amorphous In-Ga-Zn oxide (In:Ga:Zn = 3:2:1), O atom (bonded to 1 In, 2 Ga and 1 Zn; 2.89 Å from the defect) at an O vacancy holding one H (charge -1; as H on metal; the missing O was bonded to 2 In and 2 Ga; nearest metals In at 2.0 Å, In at 2.3 Å, Ga at 2.3 Å, Ga at 2.3 Å and In at 2.9 Å) by HSE06 on r2SCAN geometries (remark: such values missed their lab check; a learned potential made the glass; it may ionize in a larger cell; metals trap two of the electrons, and in HSE06 such forms are almost never as stable as charge +1) => oxygen-17 quadrupolar coupling C_Q 3.14 MHz
amorphous InGaZnO4 with a low mass density of 5.53 g cm⁻³, O atom (bonded to 1 In, 1 Ga and 1 Zn; 2.48 Å from the defect) at an O vacancy holding one H (charge -1; as H on metal; the missing O was bonded to 1 In, 1 Ga and 2 Zn; nearest metals Ga at 1.9 Å, Zn at 2.0 Å, In at 2.2 Å, Zn at 2.7 Å and Ga at 3.5 Å) by r2SCAN meta-GGA (remark: such values missed their lab check; a learned potential made the glass; it may ionize in a larger cell; metals trap two of the electrons, and in HSE06 such forms are almost never as stable as charge +1) => oxygen-17 quadrupolar coupling C_Q -3.96 MHz, quadrupolar asymmetry parameter η_Q 0.83